Simulation summary

Sn5Ge7 [P-4m2], Ga substituting for Ge (site 4 of 4), 1 in 14 by HSE06 -> near-Fermi-level density of states (DOS, window half-width ≈ 0.4 eV) 0.121 states/eV per atom
GaZnCuY₃Mg₃ [P3], neutral native yttrium interstitial (Yᵢ), 27-atom cell by r2SCAN -> near-Fermi-level density of states (DOS, window half-width ≈ 0.4 eV) 0.600 states/eV per atom
Mo₅W₂Nb [I4/mmm], neutral niobium vacancy (V(Nb)), 32-atom cell by r²SCAN+D3(BJ) -> near-Fermi-level density of states (DOS, window half-width ≈ 0.4 eV) 0.567 states/eV per atom
Ni₂La₂GeAs [P6̄m2] by r²SCAN+rVV10 -> near-Fermi-level density of states (DOS, window half-width ≈ 0.4 eV) 0.653 states/eV per atom
Sr2Rh3CuGa4 [P-4m2], neutral Rh-on-Ga antisite (site 3 of 3), 30-atom cell by PBEsol -> near-Fermi-level density of states (DOS, window half-width ≈ 0.4 eV) 0.545 states/eV per atom
IrTaSi [Pnma] by LDA -> near-Fermi-level density of states (DOS, window half-width ≈ 0.4 eV) 0.325 states/eV per atom
Pt₅Se₈Te₂ [P3̄m1], neutral selenium antisite on the platinum site (Se(Pt)) (site 2 of 3), 45-atom cell by HSE06+D3(BJ) -> near-Fermi-level density of states (DOS, window half-width ≈ 0.4 eV) 0.195 states/eV per atom
Zr₄C₂SbS [P6̄m2], hafnium substitutional on zirconium (Hf(Zr)) (site 1 of 2), 1 in 16 by r2SCAN -> near-Fermi-level density of states (DOS, window half-width ≈ 0.4 eV) 0.365 states/eV per atom
Pd₂SbTe₃ [P3̄], neutral palladium antisite on the antimony site (Pd(Sb)), 36-atom cell by HSE06 -> near-Fermi-level density of states (DOS, window half-width ≈ 0.4 eV) 0.362 states/eV per atom
Rh₃Ru₄ [P6₃/m] by r2SCAN -> near-Fermi-level density of states (DOS, window half-width ≈ 0.4 eV) 1.011 states/eV per atom
Sc4InN3 [P63/mmc], neutral N vacancy (site 2 of 2), 48-atom cell by HSE06 -> near-Fermi-level density of states (DOS, window half-width ≈ 0.4 eV) 0.246 states/eV per atom
Mo3ReS4Se4 [Pmm2] by BEEF-vdW -> near-Fermi-level density of states (DOS, window half-width ≈ 0.4 eV) 0.240 states/eV per atom
Pt₂YGe₂ [Cmme] by r2SCAN -> near-Fermi-level density of states (DOS, window half-width ≈ 0.4 eV) 0.458 states/eV per atom
Zn₂MgBa [R3̄m], silver substitutional on magnesium (Ag(Mg)), 25% Ag by PBEsol -> near-Fermi-level density of states (DOS, window half-width ≈ 0.4 eV) 0.689 states/eV per atom
GaCo₂Ir [F4̄3m], zinc substitutional on cobalt (Zn(Co)) (next to 4 Co and 4 Ir), 1 in 16 by PBEsol -> near-Fermi-level density of states (DOS, window half-width ≈ 0.4 eV) 1.022 states/eV per atom, spin polarisation near the Fermi level -60.89 %, net spin magnetisation per cell 23.61 μ_B, maximum site-projected spin moment 1.742 μ_B
Ga₂Ni₄TiSc [P6̄m2], neutral scandium vacancy (V(Sc)), 32-atom cell by WC -> near-Fermi-level density of states (DOS, window half-width ≈ 0.4 eV) 0.723 states/eV per atom